Simulation summary

Task: estimate the r²SCAN result for Na2HfGeSe4 in P2/m.
Answer: 5d-projected electron count per Hf site in the occupied bands 2.6, 4s-projected electron count per Ge site in the occupied bands 1.9, germanium 4s band centre (filled states only, valence band top at zero) -6.60 eV, 4p-projected electron count per Ge site in the occupied bands 1.8, 4p-projected electron count per Se site in the occupied bands 4.8 and selenium 4p band centre (filled states only, valence band top at zero) -2.99 eV

Q: What does r²SCAN give for CuLa2Si3 in Imm2?
A: The 3p-projected electron count per Si site in the occupied bands is 2.9 and the Si 3p-band center vs. E_F (occupied states) is -3.03 eV.